Calculated properties

CaSnTeO6 (space group P312), (0001) surface by r2SCAN+rVV10 (remark: may be polar) -> γ_surf 2.26 J/m²
CoGa4Al (space group #140), (100) surface plane, spin-unpolarized by DFT (r2SCAN) -> γ_surf 1.06 J/m²
dysprosium tantalate (space group #13), (11-1) surface plane by DFT (r2SCAN) -> γ_surf 0.99 J/m²
potassium nickel(IV) periodate (space group #149), (10-11) surface plane, spin-unpolarized by r2SCAN+U (remark: may be polar) -> γ_surf 0.71 J/m²
LiTa5Ru6 (space group #71), (001) surface plane by DFT (r2SCAN) -> γ_surf 2.42 J/m²
ScTa4C4 (space group P-3m1), (10-13) surface by DFT (r2SCAN) -> γ_surf 2.01 J/m²
Hf3Ni5 (space group #63), (011) surface plane, spin-unpolarized by DFT (r2SCAN) -> γ_surf 2.24 J/m²
Cu3Nb2O8 (space group #2), (010) surface plane by DFT (PBEsol) -> γ_surf 0.63 J/m²
ZrTiAs (space group I4/mmm), (001) surface by DFT (r2SCAN) -> γ_surf 1.89 J/m²
Sc2Pt (space group #62), (201) surface plane by DFT (r2SCAN) -> γ_surf 1.41 J/m²
Sc2In4O9 (space group #165), (11-20) surface plane by DFT (r2SCAN) -> γ_surf 1.54 J/m²
Ta3V7Si6 (space group #189), (10-10) surface plane by DFT (r2SCAN) -> γ_surf 2.46 J/m²
Zr6O (space group #162), (11-22) surface plane by DFT (r2SCAN) -> γ_surf 1.92 J/m²
NaLi2Sb (space group #225), (331) surface plane by r2SCAN+rVV10 -> γ_surf 0.63 J/m²
Hf4NbN5 (space group I4/m), (001) surface by DFT (r2SCAN) -> γ_surf 1.58 J/m²
C14 HfAl2 (space group #194), (10-13) surface plane by DFT (r2SCAN) -> γ_surf 1.85 J/m²